InHCl (Immm, No. 71), keeping the InHBr lattice; DFT (r2SCAN) (remark: doubtful: it relaxed to a cell whose proportions differ from the given one's by over 8%); lowest optical phonon at the zone centre (negative if imaginary): -101.8 cm⁻¹; mean electronic relative permittivity: 3.160; long-wavelength refractive index (mean over directions): 1.778
InSbSeTe2 (C2/m, No. 12); rVV10; lowest optical phonon at the zone centre (negative if imaginary): 38.70 cm⁻¹
sodium indium tin fluoride (NaInSnF6) (P312, No. 149), +0.5% (0001) biaxial strain; hybrid DFT (HSE06); lowest optical phonon at the zone centre (negative if imaginary): 47.68 cm⁻¹
Rb2Li2ThO4 (C2/m), +0.75% biaxial strain in the (010) plane; DFT (r2SCAN); lowest optical phonon at the zone centre (negative if imaginary): 42.77 cm⁻¹; mean electronic relative permittivity: 3.196; long-wavelength refractive index (mean over directions): 1.788
Ca3Sn2PbTe6 (C2/m), +1% biaxial strain in the (001) plane, other dimensions held; DFT-PBEsol; lowest optical phonon at the zone centre (negative if imaginary): 15.33 cm⁻¹
Mo3Au2 intermetallic (I4/mmm, No. 139); DFT-PBEsol; lowest optical phonon at the zone centre (negative if imaginary): 110.8 cm⁻¹
lithium iridium telluride (LiIrTe2) (R-3m, No. 166); BEEF-vdW (remark: doubtful: the result may have an error that comes from the set-up or the analysis); lowest optical phonon at the zone centre (negative if imaginary): -193.4 cm⁻¹
TiMoZn4 intermetallic (P4/mmm, No. 123); hybrid DFT (HSE06); lowest optical phonon at the zone centre (negative if imaginary): 79.25 cm⁻¹
InGa5P3Sb3 (P3m1, No. 156); PET-OMat-S (machine-learned potential); lowest optical phonon at the zone centre (negative if imaginary): 23.76 cm⁻¹
ZnMg3S3Se (R3m, No. 160), +1% (11-20) biaxial strain; DFT (r2SCAN); lowest optical phonon at the zone centre (negative if imaginary): 44.89 cm⁻¹; mean electronic relative permittivity: 4.287; long-wavelength refractive index (mean over directions): 2.070
Ag2Al intermetallic (C2/m, No. 12); DFT-PBEsol; lowest optical phonon at the zone centre (negative if imaginary): 66.39 cm⁻¹
CdO2 (cadmium peroxide) (Pa-3, No. 205), keeping the ZnO2 lattice; DFT (r2SCAN); lowest optical phonon at the zone centre (negative if imaginary): -83.51 cm⁻¹
Heusler MnIr2Ga; DFT (r2SCAN); lowest optical phonon at the zone centre (negative if imaginary): 145.2 cm⁻¹
Hf2ZrS2Se4 (C2/m, No. 12); r2SCAN+D3(BJ); lowest optical phonon at the zone centre (negative if imaginary): 55.55 cm⁻¹
Au2Ni3 intermetallic (I4/mmm, No. 139), pressurized to 3 GPa; DFT-PBEsol; lowest optical phonon at the zone centre (negative if imaginary): 95.48 cm⁻¹
Cu3Ga2 intermetallic (C2/m, No. 12); DFT-PBEsol; lowest optical phonon at the zone centre (negative if imaginary): 118.3 cm⁻¹; electron-phonon coupling constant λ: 0.306; electrons' mean free path at 300 K: 15.80 nm